Computed values

| Formula | System | Method | Remark | Result |
|---|---|---|---|---|
| α-cristobalite SiO2(101) with 4.9 Si-CH3 per nm² | F atom (bonded to Si of the surface) of reacted F2 (split into CH3F (with CH3 from the slab, with no bond to the surface) and F (on Si)), coverage 0.61 per nm² | HSE06 ΔSCF on r²SCAN+rVV10 geometries | its lab check passed, but had no case like this; other products may be lower | fluorine 1s ionisation energy referred to the adsorbate-free surface's vacuum level after calibration against a single measured line 691.60 eV |
| [ReOF5(H2O)] in water | pentagonal-bipyramidal environment, total spin 0 | ωB97M-V/SMD//B3LYP-D4 with 12 explicit outer waters | a species often fell apart among outer waters | intrinsic atomic orbital charge summed over the explicit outer waters 0.26 e |
| amorphous Al2O3 with 7.2 OH per nm² | reaction O-H* + MoF6 → O-MoF5* + HF at a full inhibitor layer of acetic acid (bound by AcOH + OH* → C2H3O2* + H2O; 5.4 per nm²), 1.11 nm² cell, gas at 10 Pa | transition-state theory on optB88-vdW//r²SCAN+rVV10 | not checked against measurements; from a constrained structure, not a true saddle; its electronic state is in doubt; one patch of a glass that a learned potential made; the constraint may raise the top; the reference layer relaxed to a lower form; the slab has a lower form; the true top may be higher; with estimated vibrations | log10(r_net / s⁻¹) per site at 250 °C, competing reactions neglected -23.9; log10(r_net / s⁻¹) per site at 400 °C, competing reactions neglected -18.8; log10(r_net / s⁻¹) per site at 550 °C, competing reactions neglected -15.6 |
| underdense amorphous InGaZnO4 of density 5.24 g/cm³ | O atom (bonded to 1 Ga and 3 Zn; to 1 Ga and 2 Zn without the defect; 2.87 Å from the defect) at an O vacancy holding one H (charge +1; as H on metal; the missing O was bonded to 1 In, 2 Ga and 1 Zn; nearest metals Ga at 2.0 Å, Ga at 2.0 Å, Zn at 2.1 Å, In at 2.4 Å and Zn at 3.7 Å) | HSE06 on r²SCAN geometries | such values missed their lab check; a learned potential made the glass; the structure isn't a minimum in HSE06 | C_Q(¹⁷O) -2.64 MHz |
| the gas-phase dissociative ionization e⁻ + Nb(O)Me3 → NbMe3 + O⁺ + 2 e⁻ | - | PBE0-D3(BJ)//ωB97X-D3(BJ) | not checked against measurements | reaction threshold energy from thermochemistry at 0 K 21.68 eV |
| the reaction NH3* → NH2* + H* on Ru(0001) | - | optB88-vdW//rev-vdW-DF2 | the same calculation in rev-vdW-DF2 missed its lab check | energy barrier for the surface reaction from the adsorbed initial state 1.27 eV; apparent activation energy relative to the gas-phase reactant 0.10 eV |
| amorphous In-Zn oxide (In:Zn = 2:1) | In atom (with a share of the trapped electrons; neighbours O at 2.19, 2.20, 2.30, 2.32 and 2.32 Å; nearest metal In at 3.04 Å; 2.42 Å from the defect) at interstitial H (charge -1; as a hydroxyl; nearest metals In at 2.3 Å, Zn at 2.3 Å, In at 2.4 Å, In at 2.5 Å and In at 2.9 Å) | HSE06 ΔSCF on r²SCAN geometries | not checked against measurements; a learned potential made the glass; it may ionize in a larger cell; metals trap two of the electrons, and in HSE06 such forms are almost never as stable as charge +1; includes a lasting rearrangement of the glass; without the cell's charged background, about 0.2 eV higher per unit of positive charge | In 3d XPS binding energy shift vs. the mean over In atoms in the defect-free film -0.40 eV |
| freestanding Hf0.5Zr0.5O2 membrane with (011) faces and 8 cation layers, derived from the polar oIII polymorph (Pca2_1) | P_s along c, interleaved Hf and Zr atomic layers, double-sided H2O adsorption, 3 per side per 37 Å² cell | r²SCAN on r²SCAN+rVV10 geometries | the same calculation in r2SCAN+rVV10 missed its lab check; includes the effect of the field from its faces' net charge; rough, as the bare film leaves this phase | E_ads per H2O on the clean slab (negative if exothermic) -1.099 eV |
| Al(C2H5)2F adsorbed on NiAl(110) exposing both Al and Ni atoms | - | rev-vdW-DF2 | this method missed its lab check on binding energies | Gibbs free energy change on adsorption (harmonic) at 200 °C and 10 Pa -0.11 eV; Gibbs free energy change on adsorption (harmonic) at 300 °C and 10 Pa 0.18 eV; Gibbs free energy change on adsorption (harmonic) at 400 °C and 10 Pa 0.45 eV |
| perovskite CaTiO3 | (001) film at +2% biaxial strain, space group Pmn21, pseudocubic axes a ≤ b, single domain at 0 K and fixed strain | DFT-LDA | the same calculation in r2SCAN+rVV10 missed its lab check; the cell is polar, so this may be a frozen ferroelectric's response; r2SCAN+rVV10 overestimates undoped CaTiO3's permittivity | mean static relative permittivity 84.8; static dielectric constant perpendicular to the film 72.8; static dielectric constant along a 90.7; b-axis static dielectric constant 90.7; c-axis static κ 72.8 |
| MoO2Cl2 adsorbed on the Mo(110) surface precovered with 5.3 × 10^14 H atoms/cm² | in-plane cell area 1.12 nm² | optB88-vdW//rev-vdW-DF2 | the same calculation in rev-vdW-DF2 missed its lab check on clean surfaces; it may split as it lands | adsorption energy (negative values indicate binding) -4.89 eV; change in adsorption energy relative to the clean surface (positive = weaker binding) 0.05 eV |
| p(2×2) asymmetric-dimer reconstruction of clean Si(100) | surface Si atom (bonded to 3 Si, and to As of the adsorbate; 0.5 Å below the adsorbate-free surface's top heavy atom) beside intact adsorbed AsH3, θ = 0.85 nm⁻² | PBEsol ΔSCF on r²SCAN+rVV10 geometries | its lab check passed, but had no case like this; at best metastable, as a reacted form is lower | silicon 2p3/2 ionisation energy referred to the adsorbate-free surface's vacuum level after calibration against a single measured line 104.94 eV; Si 2p3/2 binding energy shift relative to the substrate peak 0.60 eV |